Computed values

* YScGa (P4/nmm), neutral Ga-on-Sc antisite, 24-atom cell, from the pure elements: r²SCAN formation enthalpy -0.26 eV
* Sc5GaTe4 (I4/m), (100) surface, 9.1 Å film: r²SCAN average nearest-neighbor distance 2.769 Å, film thickness (nucleus to nucleus) 8.722 Å, shortest interatomic distance 2.679 Å
* TaNbMo<sub>2</sub> (No. 123), Zr<sub>Ta</sub> defect, 1 in every 8 substituted: GGA-PBEsol ΔE<sub>sub</sub> 0.54 eV
* Nb<sub>2</sub>MoGe<sub>2</sub> (No. 127): AM05 formation enthalpy -0.37 eV/atom
* Ba<sub>2</sub>Zn<sub>4</sub>Ga<sub>3</sub>Ge (No. 21), neutral V<sub>Ga</sub> defect (5-fold site), 30-atom simulation cell: r²SCAN mean radial shift ⟨Δr⟩ of the defect's first neighbours (negative if inward) 0.310 Å, greatest distance moved by any host atom 0.326 Å
* RhClI<sub>2</sub> (No. 12), isolated sheet, 1L: HSE06+D3 (remark: doubtful) effective mass of electrons 1.73 m0
* NbVMo<sub>2</sub> (No. 225), (110)-oriented surface, thickness t = 4.4 Å: HSE calculated band gap E<sub>g</sub> 0.00 eV
* CuGa5Te8 (C2), Se substituting for Te (site 1 of 4), 1 in 24: HSE calculated largest E<sub>g</sub> near the Fermi energy 0.765 eV, calculated energy gap between occupied and unoccupied states 0.765 eV
* SnZnO<sub>2</sub> (No. 2), (001)-oriented surface, thickness t = 22.2 Å: HSE calculated band gap E<sub>g</sub> 2.42 eV
* Pd2AgCuIn (R3m), neutral Ag-on-In antisite, 35-atom cell: HSE DOS near E<sub>F</sub> (about ±0.4 eV) 0.345 states/eV per atom
* MgGa<sub>2</sub>, (0001)-cut slab, ≈10 Å thick, Ga → Al substitution at the outermost Ga sites: TASK (remark: doubtful) DOS near E<sub>F</sub> (about ±0.2 eV) 0.392 states/eV per atom
* In<sub>4</sub>Al<sub>3</sub>GaN<sub>2</sub>As<sub>6</sub> (No. 8): HSE DOS near E<sub>F</sub> (about ±0.4 eV) 0.031 states/eV per atom